DFT results

- initially bare 4H-SiC(11-20) after adsorption of 3.7 HBr per nm², removal of one surface atom as SiBr(g), 1.07 nm² cell: RPBE//r2SCAN+rVV10 (remark: not checked against measurements; an upper bound) minimum removal energy over the sites sampled, any ligands coming from the surface 6.01 eV
- Cl-adsorbed Co(0001) (θ = 1.6 Cl/nm², initially adsorbate-free surface), removal of one surface atom as Co(g), 0.63 nm² cell: rev-vdW-DF2//r2SCAN+rVV10 (remark: not checked against measurements; an upper bound) minimum removal energy over the sites sampled, any ligands coming from the surface 6.31 eV
- initially unpassivated silicon (111), 2×2 adatom model with rest atoms, after adsorbing 10.4 chlorine atoms per nm², removal of one surface atom as SiCl4(g), 1.53 nm² cell: RPBE//r2SCAN+rVV10 (remark: not checked against measurements; a rebuilt layer, which a real surface needn't reach; an upper bound) minimum removal energy over the sites sampled, any ligands coming from the surface -0.60 eV
- TiO2-terminated tetragonal SrTiO3(001), initially clean, with 5.0 HF nm⁻² adsorbed, removal of one surface atom as SrF2(g), 1.21 nm² cell: rev-vdW-DF2//r2SCAN+rVV10 (remark: not checked against measurements; a rebuilt layer, which a real surface needn't reach; an upper bound) minimum removal energy over the sites sampled, any ligands coming from the surface 5.09 eV
- rearranged, initially bare monoclinic HfO2(001) surface at an adsorbed HBr coverage of 11.4 nm⁻², removal of one surface atom as HfBr4(g), 1.05 nm² cell: HSE06//r2SCAN+rVV10 (remark: not checked against measurements; a rebuilt layer, which a real surface needn't reach; an upper bound) minimum removal energy over the sites sampled, any ligands coming from the surface 1.29 eV
- ZrN (100) surface, bare before adsorption, with 4.8 × 10¹⁴ O atoms/cm² adsorbed, removal of one surface atom as ZrO2(g), 0.84 nm² cell: r2SCAN+rVV10 (remark: not checked against measurements; a rebuilt layer, which a real surface needn't reach; an upper bound) minimum removal energy over the sites sampled, any ligands coming from the surface 10.94 eV
- initially bare NbN(100) in which 1.3 N per nm² have been substituted by O, removal of one surface atom as NbO(g), 0.78 nm² cell: RPBE//r2SCAN+rVV10 (remark: not checked against measurements; a rebuilt layer, which a real surface needn't reach; an upper bound) minimum removal energy over the sites sampled, any ligands coming from the surface 6.08 eV
- N-adsorbed Rh(111) (θ = 12.1 N/nm², initially adsorbate-free surface), removal of one surface atom as Rh(g), 0.75 nm² cell: r2SCAN+rVV10 (remark: not checked against measurements; a rebuilt layer, which a real surface needn't reach; an upper bound; r2SCAN+rVV10's magnetism here may be an artefact) minimum removal energy over the sites sampled, any ligands coming from the surface 6.74 eV
- hydroxylated MgO(111) surface (13.1 bridging OH per nm²) after adsorption of 8.7 HCl per nm², removal of one surface atom as MgCl2(g), 0.92 nm² cell: HSE06//r2SCAN+rVV10 (remark: not checked against measurements; a rebuilt layer, which a real surface needn't reach; an upper bound) minimum removal energy over the sites sampled, any ligands coming from the surface 1.93 eV
- initially bare diamond(100), with symmetric dimers (2×1), after adsorbing 4.0 HCl per nm², removal of one surface atom as CCl2(g), 1.01 nm² cell: HSE06//r2SCAN+rVV10 (remark: not checked against measurements; an upper bound; r2SCAN+rVV10's magnetism here may be an artefact) minimum removal energy over the sites sampled, any ligands coming from the surface 9.27 eV